DFT results

Compound	System	Functional	Remark	Quadrupole coupling C_Q of ²H [MHz]	Field-gradient asymmetry η
amorphous InGaZnO4 of low density (4.75 g/cm³)	H atom (neighbours Zn at 1.72 Å (which has 3 O), In at 2.20 Å (5 O), In at 2.21 Å (5 O); nearest O at 2.37 and 2.64 Å) at interstitial H (charge -1; as H on metal; nearest metals Zn at 1.7 Å, In at 2.2 Å, In at 2.2 Å, Ga at 2.9 Å and In at 3.3 Å)	LAK on r²SCAN geometries	such values missed their lab check, which had only other elements; a learned potential made the glass; usually not the lowest form at this charge; includes a lasting rearrangement of the glass	0.046	0.42